{"compound": "Zr3Cu5Al6", "space_group": "Pmmn", "method": "r²SCAN", "Zr 4d orbital occupancy per atom": 3.2, "barycentre of the filled part of the Zr 4d band referenced to the Fermi energy [eV]": -2.02, "Cu 3d orbital occupancy per atom": 9.7, "barycentre of the filled part of the Cu 3d band referenced to the Fermi energy [eV]": -3.71, "Al 3p orbital occupancy per atom": 2.5, "barycentre of the filled part of the Al 3p band referenced to the Fermi energy [eV]": -3.28}